compound & symmetry & case & method & remark & result \\
\hline
W3S2Se2Te2 & P3m1 & -3% biaxial strain in the (0001) plane & HSE12s & - & calculated band gap 0.17 eV \\
C4Si3Ti & Amm2 & - & PBEsol & - & elastic Debye temperature 860.4 K \\
Ti4MoIr3 & I4/mmm & - & PBEsol & - & density 12.25 g/cm³; mean distance to the nearest neighbour 2.661 Å; lattice constant a 4.376 Å; lattice constant c 12.24 Å; mean distance from the Ti site to its 8 nearest neighbours 2.669 Å \\
In3Pt2 & P-3m1 & -4.5% uniaxial strain along [0001], other dimensions held & r²SCAN & - & mean distance to the nearest neighbour 2.653 Å; shortest distance from Pt to its first shell of neighbours 2.625 Å; longest distance from Pt to its first shell of neighbours 3.128 Å \\
LaNi4Si & Cmmm & - & PBEsol+SOC & - & density of states within about 0.2 eV of the Fermi level 0.622 states/eV per atom \\
SrPdO3 & P63/mmc & - & SCAN & - & energy of formation -1.68 eV per atom \\
monoclinic FOSc & - & - & r²SCAN & - & shortest distance from F to its first shell of neighbours 2.136 Å; longest distance from F to its first shell of neighbours 2.276 Å \\
CrB2 & Cmmm & spins parallel & PBEsol+SOC & - & net moment 0.25 μB per atom \\
Cs2RhF6 & P-3m1 & - & LDA & - & net moment 0.11 μB per atom \\
Al3CoSi2Y3 & P-62m & +3% shear strain between [0001] and [1-100] & N12 & - & density of states within about 0.2 eV of the Fermi level 0.286 states/eV per atom; energy relative to the unstrained cell 6.127 meV/atom; shear stress 3.625 GPa \\
Co5Cu & P-6m2 & - & RPA@PBEsol & doubtful: it includes the strain energy of another functional's geometry & energy of formation 0.03 eV per atom \\
CdCsMg3P3 & Pmm2 & - & PBEsol & - & bulk modulus 32 GPa \\